Calculated properties

HSEsol gives Bi2Pt3S2 in I213 a theoretical energy band gap of 0.00 eV.

DFT-r2SCAN predicts that stannite CZGS in I-42m has a r2SCAN phonon thermal conductivity in the a direction at 300 K from Boltzmann transport theory of 9.61 W m⁻¹ K⁻¹, a BTE-calculated b-direction phonon thermal conductivity κ_ph at 300 K in r2SCAN of 9.61 W m⁻¹ K⁻¹, a phonon thermal conductivity along the c axis at 300 K from r2SCAN Boltzmann transport calculations of 8.39 W m⁻¹ K⁻¹, a phonon MFP at 50% of cumulative κ_L at 300 K from the Boltzmann transport equation with r2SCAN of 168.4 nm, an average lattice thermal conductivity κ_L at 300 K without isotope scattering (Boltzmann transport equation, r2SCAN) of 9.31 W m⁻¹ K⁻¹ and a 4-phonon to total scattering rate ratio τ_4ph⁻¹/τ_tot⁻¹ for heat-carrying modes at 300 K (r2SCAN) of 15 %.

r2SCAN+U predicts that Cd2CuO8P2 in P-1 has a theoretical minimum direct band gap of 2.46 eV and a theoretical SOC-corrected band gap of 2.43 eV.

DFT-r2SCAN predicts that GaMg4Na in Pmma has a bulk elastic modulus of 31 GPa.

DFT-r2SCAN gives Mg2SnO4 (magnesium orthostannate) in P-3m1 a net magnetization of 0.00 μB/atom.

r2SCAN+rVV10 predicts that orthorhombic MgSiN2 in Pna21 has a r2SCAN-BTE phonon thermal conductivity at 300 K, maximised over all directions of 62.61 W m⁻¹ K⁻¹.

r2SCAN+U gives CaCu2O3 in Pmmn a net magnetization of 0.00 μB/atom.

r2SCAN, from the Fermi surface predicts that YCo2B2C in I4/mmm has a directionally averaged Drude plasma energy of 3.19 eV.

DFT-r2SCAN gives Cu7Zn9 in Pm-3m (wavelength: 633, thickness: 10) an a* of 17, a color coordinate b* of 32, a chroma C* of 36, a solar absorptance α_s (flat surface) of 17 %, a visible light transmission (VLT) at 10 nm film thickness of 69 % and a bandwidth of hyperbolic dispersion of 0.00 eV.

DFT-HSE06 gives ordered Cd0.75Zn0.25Se in P-43m a theoretical energy band gap of 1.70 eV.

DFT-r2SCAN predicts that As2Ni4Zr in P42/mnm has a bulk elastic modulus of 187 GPa.

a learned potential, Reuss's bound at 300 K, on a structure that the potential relaxed and DFT didn't predicts that Th3P4-type Nd3Te4 has a MLFF Reuss bound on the bulk modulus at T = 300 K of 56.5 GPa.